DFT results

Task: estimate the PET-MAD-S 1.6 (machine-learned potential) result for ordered Cu2CdSiTe3.5Se0.5 (space group P1).
Answer: heat of formation -0.18 eV per atom

Q: What does mBEEF give for SnInAgSe4 (space group Imma) (remark: doubtful: it includes the strain energy of another functional's geometry)?
A: The heat of formation is -0.38 eV per atom.

Q: What does TPSS give for TaSc8SbS4 (space group Amm2) (remark: doubtful: it includes the strain energy of another functional's geometry)?
A: The heat of formation is -1.19 eV per atom.

Task: estimate the r²SCAN result for ordered Ag2HgGeTe0.5S1.5Se2 (space group P1) (remark: doubtful: it includes the strain energy of another functional's geometry).
Answer: heat of formation -0.23 eV per atom